Simulation summary

crystal  symmetry  theory  result
rhombohedral TlBiGe3Te5  R3m, No. 160  r2SCAN+rVV10  ρ 7.09 g/cm3; energy relative to competing phases 39 meV per atom; crystal binding energy relative to isolated atoms 3.10 eV per atom
hexagonal Ta-Al compound TaAl2  P63/mmc, No. 194  r2SCAN  ρ 8.38 g/cm3; crystal binding energy relative to isolated atoms 5.31 eV per atom; D(EF) 0.636 per eV per atom
tetragonal Be5Cl6F4  I-4, No. 82  r2SCAN  ρ 1.59 g/cm3; energy relative to competing phases 6 meV per atom; crystal binding energy relative to isolated atoms 4.38 eV per atom
tetragonal MnPt3Si (manganese platinum silicide)  P4/nmm, No. 129  PBE  ρ 14.46 g/cm3; energy relative to competing phases 16 meV per atom; crystal binding energy relative to isolated atoms 5.62 eV per atom; D(EF) 0.26 per eV per atom